DFT results

HSE06-D3(BJ)//r²SCAN+rVV10 run on β-Si3N4(0001) with 6.0 × 10¹⁴ Cl/cm² and 6.0 × 10¹⁴ NH/cm², etch step (*N)2(*NH)SiCl + HCl(g) → (*N)(*NH)SiCl2 + *NH (HCl breaking the Si-N back bond (to *N)), simulation box with 1.50 nm² in-plane area (remark: not checked against measurements) finished: ΔE_ads prior to reaction (< 0 when bound) = -0.18 eV, reaction energy at the most favourable site found (product relative to separated reactants) = 1.01 eV